Calculated properties

Sr$_2$Pb$_3$ in P4/mbm / DFT-PBE / formation energy from the elements -0.5 eV atom⁻¹
Sb4Se5S in Pmn21 / r2SCAN+D3(BJ) (remark: doubtful: it includes the strain energy of another functional's geometry) / formation energy from the elements -0.3 eV atom⁻¹
Ag$_5$In$_3$ in P$\bar{3}$m1 / DFT (LDA) (remark: doubtful: it includes the strain energy of another functional's geometry) / formation energy from the elements 0.1 eV atom⁻¹
Mg$_3$ZnCdO$_5$ in P2/m / DFT-PBE / formation energy from the elements -2.0 eV atom⁻¹
Ni$_6$PGa$_2$ in P$\bar{6}$2m / DFT-PBEsol / formation energy from the elements -0.5 eV atom⁻¹
CdHg$_2$Te$_3$ in P3m1 / DFT-PBEsol / formation energy from the elements -0.2 eV atom⁻¹
WMoTe$_4$ in Pmn2$_1$ / PBE+D3(BJ) / formation energy from the elements -0.2 eV atom⁻¹
In$_3$Ga$_3$PAs$_5$ in Pmm2 / PBEsol+D3 / formation energy from the elements -0.2 eV atom⁻¹
Tl$_3$VSe$_2$S$_2$ in Fmm2 / DFT (LDA) (remark: doubtful: it includes the strain energy of another functional's geometry) / formation energy from the elements -0.5 eV atom⁻¹
Hf$_3$TiN$_4$ in Pm$\bar{3}$m / DFT-PBEsol / formation energy from the elements -1.9 eV atom⁻¹
TaZrS4 in P2/m / DFT (LDA) (remark: doubtful: it includes the strain energy of another functional's geometry) / formation energy from the elements -1.4 eV atom⁻¹
Cd$_2$P$_3$Cl in C2/c / revPBE (remark: doubtful: it includes the strain energy of another functional's geometry) / formation energy from the elements -0.4 eV atom⁻¹
Be$_2$LaScO$_5$ in Cc / DFT-PBEsol / formation energy from the elements -3.1 eV atom⁻¹
RbAgHfTe$_3$ in P2$_1$/m / PW91 (remark: doubtful: it includes the strain energy of another functional's geometry) / formation energy from the elements -0.8 eV atom⁻¹
Sr2ZrTiO6 in P4/mmm / DFT-PBE / formation energy from the elements -3.2 eV atom⁻¹
HfZrS4 in P2/m, sheet, 1 layer / DFT (LDA) (remark: doubtful: it includes the strain energy of another functional's geometry) / formation energy from the elements -1.6 eV atom⁻¹